Simulation summary

According to r2SCAN+U, monoclinic BiCrO3 has a spin polarisation of the current along its most favourable direction of 0.0 %, a maximum altermagnetic splitting ΔE_max of 0.00 eV, a mean altermagnetic spin-splitting energy ⟨ΔE⟩ of 0.000 eV and an altermagnetic (AM) stabilisation energy ΔE = min(E_non-AM) − min(EAM) of -12.7 meV per magnetic atom.